Calculated properties

crystal, symmetry, method, result
FeNi6Pt12, R-3, r²SCAN, "3d orbital population per Fe atom (occupied states) 6.4; iron 3d band centre (filled states only, Fermi level at zero) -3.79 eV; 3d orbital population per Ni atom (occupied states) 8.7; nickel 3d band centre (filled states only, Fermi level at zero) -2.12 eV; 5d orbital population per Pt atom (occupied states) 9.0; platinum 5d band centre (filled states only, Fermi level at zero) -3.61 eV"
Ce2SeCl2F2, R-3m, r2SCAN+rVV10, 5d orbital population per Ce atom (occupied states) 1.2; centre of gravity of the occupied Ce 5d states with respect to the top of the valence band -4.51 eV; 4f orbital population per Ce atom (occupied states) 1.2; centre of gravity of the occupied Ce 4f states with respect to the top of the valence band -0.26 eV; 4p orbital population per Se atom (occupied states) 4.7; centre of gravity of the occupied Se 4p states with respect to the top of the valence band -2.30 eV
Cu2Ag5Au5, C2/m, r²SCAN, "3d orbital population per Cu atom (occupied states) 9.8; copper 3d band centre (filled states only, Fermi level at zero) -2.32 eV; 4d orbital population per Ag atom (occupied states) 9.9; silver 4d band centre (filled states only, Fermi level at zero) -4.77 eV; 5d orbital population per Au atom (occupied states) 9.8; gold 5d band centre (filled states only, Fermi level at zero) -4.44 eV"
Ca2SnBi, P4/mmm, r2SCAN+rVV10, "6p orbital population per Bi atom (occupied states) 4.2; bismuth 6p band centre (filled states only, Fermi level at zero) -2.66 eV"
RbSc(SO4)2, P-3m1, r²SCAN, 2p orbital population per O atom (occupied states) 4.9; centre of gravity of the occupied O 2p states with respect to the top of the valence band -2.74 eV
La4YS7, Cm, r2SCAN+rVV10, "5d orbital population per La atom (occupied states) 1.8; 4f orbital population per La atom (occupied states) 0.2; lanthanum 4f band centre (filled states only, Fermi level at zero) -3.36 eV; 4d orbital population per Y atom (occupied states) 1.8; 3p orbital population per S atom (occupied states) 4.6; sulfur 3p band centre (filled states only, Fermi level at zero) -3.98 eV"
BaLa2Te4, Cmcm, r2SCAN+rVV10, 5p orbital population per Ba atom (occupied states) 6.0; centre of gravity of the occupied Ba 5p states with respect to the top of the valence band -12.91 eV; 5d orbital population per La atom (occupied states) 1.8; 4f orbital population per La atom (occupied states) 0.2; centre of gravity of the occupied La 4f states with respect to the top of the valence band -0.93 eV; 5s orbital population per Te atom (occupied states) 1.8
LaSc2Zn3, P4/mmm, r²SCAN, "3d orbital population per Zn atom (occupied states) 9.9; zinc 3d band centre (filled states only, Fermi level at zero) -7.21 eV"